Zr5Rh (#123) by r2SCAN meta-GGA -> mean Bader charge (Zr) 0.38 e, mean Bader charge (Rh) -1.72 e
Cs2Au2Hg (#15) by r2SCAN shifted to the HSE06 gap -> refractive index at 589 nm (nearly perpendicular to the bc plane) 2.83, refractive index at 589 nm (along b) 2.52, refractive index at 589 nm (at 9° from c) 3.59